{"compound": "tetragonal Li₂PbTiO₄", "space_group": "I4̄m2", "method": "LDA+U", "directionally averaged hole effective mass (harmonic mean) [m₀]": 0.666}
{"compound": "monoclinic TaSnSe₄", "space_group": "P2/m", "system": "in the unit cell of TaPtSe₄", "method": "r2SCAN+D3(BJ)", "avg. NN distance r_NN [Å]": 2.579, "mean distance between the tin site and the 6 closest atoms [Å]": 2.679}
{"compound": "cubic TaCo₂Ag", "space_group": "Fm3̄m", "method": "PBE", "average v_F [10⁵ m/s]": 3.188}
{"compound": "hexagonal NiSe", "space_group": "P63/mmc", "system": "at 2.5 GPa", "method": "r2SCAN", "unit-cell edge length a [Å]": 3.631, "unit-cell parameter c [Å]": 5.221, "density [g/cm³]": 7.667, "avg. NN distance r_NN [Å]": 2.470, "smallest first-neighbour distance of nickel [Å]": 2.470, "maximum first-shell Ni–neighbour separation r_max [Å]": 2.611, "expt.": "NiSe (NiAs type, P63/mmc) at ambient pressure: a = 3.67 Å; NiSe (hexagonal, P63/mmc) at ambient pressure: density = 7.2 g/cm³ (298 K)"}
{"compound": "monoclinic LuVMo₂", "space_group": "P2/m", "system": "in the unit cell of ScVMo₂", "method": "r2SCAN", "DOS within ~0.2 eV of E_F [states/eV per atom]": 0.877, "average v_F [10⁵ m/s]": 4.272}
{"compound": "Cu3AsS4", "space_group": "Pmn21", "system": "-0.8% biaxial strain in the (001) plane", "method": "PET-MAD-S 1.6 (machine-learned potential)", "energy relative to the unstrained structure [meV per atom]": 1.147, "average in-plane stress (σ_xx + σ_yy)/2 (tensile > 0) [GPa]": -1.316}
{"compound": "tetragonal Bi₂O₂Se", "space_group": "I4/mmm", "system": "uniaxial strain ε = -0.75% along [001]", "method": "PBE", "average Poisson strain [%]": 0.137}
{"compound": "cotunnite HfO₂", "space_group": "Pnma", "method": "PBE", "unit-cell edge length a [Å]": 5.553, "unit-cell edge length b [Å]": 3.331, "unit-cell parameter c [Å]": 6.504, "density [g/cm³]": 11.62, "avg. NN distance r_NN [Å]": 2.145, "smallest first-neighbour distance of hafnium [Å]": 2.141, "expt.": "HfO2 (phase not stated): density = 10.01 g/cm³"}
{"compound": "orthorhombic VRuO₄", "space_group": "Cmmm", "system": "uniaxial strain ε = +2.4% along [001]", "method": "PBE", "maximum first-shell V–neighbour separation r_max [Å]": 1.922, "average Poisson strain [%]": -0.761}
{"compound": "orthorhombic ordered Ca₀.₅Sr₀.₅HfO₃", "space_group": "Pmm2", "method": "PBE", "formation energy from the elements [eV atom⁻¹]": -3.26}
{"compound": "ZrRuSi", "space_group": "P-62m", "system": "-2% biaxial strain in the (0001) plane", "method": "PBEsol", "DOS within ~0.2 eV of E_F [states/eV per atom]": 0.455}
{"compound": "6H-SiC", "space_group": "P63mc", "system": "-1.5% uniaxial strain along [0001]", "method": "HSE06", "computed minimum direct band gap [eV]": 4.164, "expt.": "unstrained SiC (cubic, F-43m): smallest direct gap = 6.0 eV (300 K)"}
{"compound": "orthorhombic KTa₃O₈", "space_group": "Pmmn", "method": "PBE", "remark": "doubtful", "directionally averaged hole effective mass (harmonic mean) [m₀]": 5.855}
{"compound": "orthorhombic YSc₄GaN₆", "space_group": "Cmmm", "system": "-0.8% biaxial strain parallel to (010)", "method": "r2SCAN", "maximum first-shell Ga–neighbour separation r_max [Å]": 2.263, "perpendicular strain ε_⊥ along the (010) normal [%]": 0.535}
{"compound": "trigonal ordered In₀.₂₅Ga₀.₇₅Se₀.₅S₀.₅", "space_group": "P3m1", "system": "-2.25% (0001) biaxial strain, out-of-plane dimension fixed", "method": "PBE+D3(BJ)", "computed minimum direct band gap [eV]": 1.354}
{"compound": "tetragonal V₃Fe₃Co₂", "space_group": "P4̄m2", "method": "PET-OMat-S (machine-learned potential)", "K_0 [GPa]": 193}